- Ti2HfCN2 (Immm, No. 71), at 16 GPa: DFT (PBE) DOS within ~0.2 eV of E_F 0.315 states/eV per atom
- FePtNi6 (P4/mmm, No. 123), -4.5% biaxial strain in the (001) plane, other dimensions held: DFT (PBEsol) DOS within ~0.2 eV of E_F 1.202 states/eV per atom, spin polarization near E_F -53.55 %, largest atomic spin magnetic moment 2.665 Bohr magnetons, strain energy per atom 83.80 meV per atom, average in-plane normal stress (+ tensile, − compressive) -29.91 GPa
- NiAl2 (P-3m1, No. 164), -2.4% uniaxial strain along [0001], other dimensions held: PW91 DOS within ~0.2 eV of E_F 0.402 states/eV per atom
- Ge7C (Amm2): DFT-LDA DOS within ~0.2 eV of E_F 0.127 states/eV per atom